{"formula": "LiBaGaN₂", "sg": "C2/m", "xc": "HSE06", "calculated minimum direct band gap [eV]": 1.82, "calculated band gap with SOC [eV]": 1.82}